DFT results

- La₂RuAgZn in P2₁/m: r²SCAN mean La Bader volume 24.9 Å³, mean Ru Bader volume 24.2 Å³, mean Ag Bader volume 29.1 Å³, mean Zn Bader volume 18.4 Å³
- Ca₃La₅Se₈ in R3̄m: r²SCAN+rVV10 mean Ca Bader volume 13.9 Å³, mean La Bader volume 23.5 Å³, mean Se Bader volume 34.6 Å³